InGaZnO4 quenched into the amorphous state at 3 K ps⁻¹, metal atom (of those within 4 Å) whose 1s level changes most at interstitial H (charge +1) by HSE06 ΔSCF on r2SCAN geometries (remark: not checked against measurements; a learned potential made the glass; some sites include a lasting rearrangement of the glass) => 1-standard-deviation spread of the Ga 2p XPS chemical shift over the 8 sites at which that atom is gallium 0.34 eV, 1-standard-deviation spread of the In 3d XPS chemical shift over the 18 sites at which that atom is indium 0.25 eV
In-Ga-Zn oxide (amorphous, 3:1:1 metal atomic ratio), metal with a share of the trapped electrons at interstitial H (charge -1; with two electrons trapped on metals) by r2SCAN ΔSCF (remark: not checked against measurements; a learned potential made the glass; most sites may ionize in a larger cell; most sites include a lasting rearrangement of the glass; most sites are probably less stable than at charge +1) => 1-standard-deviation spread of the Ga 2p XPS chemical shift over the 9 sites at which that atom is gallium 0.20 eV